DFT results

r2SCAN+rVV10 run on Sr2PBr [R-3m] finished: energy of formation = -1.83 eV per atom
DFT-r2SCAN run on Hf6Sn2O [P4/mnc], (100) surface finished: work function = 3.45 eV
Boltzmann equation in PET-MAD, on a structure that the potential relaxed and DFT didn't run on CdS [F-43m, cubic], temperature: 300 finished: mean lattice thermal conductivity at 300 K by the Boltzmann equation in a learned potential = 13.66 W/(m K), lattice thermal conductivity in its best direction at 300 K by the Boltzmann equation in a learned potential = 13.66 W/(m K), lattice thermal conductivity in its worst direction at 300 K by the Boltzmann equation in a learned potential = 13.66 W/(m K), ratio of the best direction's lattice thermal conductivity to the worst's at 300 K by the Boltzmann equation in a learned potential = 1.00, mean lattice thermal conductivity with one isotope of each element at 300 K by the Boltzmann equation in a learned potential = 14.34 W/(m K), mean width of the phonons, as a share of their frequency, at 300 K by the Boltzmann equation in a learned potential = 1.02 % [experiment: CdS (P63mc): thermal conductivity = 20 W/(m K) (300 K)]
Boltzmann equation in the hybrid HSE06 run on VIn2O5 [Pna2_1, orthorhombic] (remark: without scattering by spins, k-mesh untested) finished: ratio of the best direction's lattice thermal conductivity to the worst's at 300 K by the Boltzmann equation in HSE06 = 1.35, lattice thermal conductivity in its worst direction at 300 K by the Boltzmann equation in HSE06 = 3.95 W/(m K), mean lattice thermal conductivity in HSE06 at 300 K = 4.77 W/(m K)
DFT-r2SCAN run on Sr6K [R-3, rhombohedral] (remark: the magnetic order is undecided) finished: net moment = 0.05 μB per atom
DFT-r2SCAN run on Ti5Si2C3 MAX phase finished: plasma energy in r2SCAN = 4.04 eV, resistivity at 300 K of a square wire 8 nm wide in r2SCAN = 27.3 μΩ cm, phonon-limited resistivity at 77 K by Ziman's formula in r2SCAN = 2.08 μΩ cm, Drude lifetime of the electrons at 300 K in r2SCAN = 16.3 fs, rise of the phonon-limited resistivity with temperature at 300 K in r2SCAN = 0.412 % per K, ratio of the highest to the lowest resistivity by direction in r2SCAN = 3.20
Ziman's formula (on r2SCAN's electron-phonon coupling, with PBEsol's spin-orbit correction) run on ZrHf2Sb [Cmcm, orthorhombic] finished: rise of the phonon-limited resistivity with temperature at 300 K in r2SCAN, with any correction for spin-orbit coupling = 0.348 % per K
DFT-HSE06 run on stannite-type HgCu2GeTe4 finished: complexity factor of the electrons in HSE06 = 1.8, electron mass in HSE06, in the lightest direction = 0.17 mₑ, electron mass in HSE06, in the heaviest direction = 0.19 mₑ, least vertical distance from the electrons' band to the next, near its edge, in HSE06 = 1.53 eV, assured complexity factor of the electrons in HSE06 = 0.9, assured density-of-states mass of the electrons in HSE06 = 0.10 mₑ